Task: estimate the RPBE result for the point defect Sn_Ti in titanium disilicide (TiSi2) (No. 70) (a shortest, b intermediate, c longest) (remark: not checked against measurements).
Answer: formation energy above that of the most favorable Sn site, at the Ti-rich extreme where the formation energy of a native defect falls to zero 3.93 eV, formation energy above that of the most favorable Sn site, at the Si-rich extreme where the formation energy of a native defect falls to zero 0.00 eV and formation energy relative to the most stable Sn site, at the midpoint of the chemical potential range 1.41 eV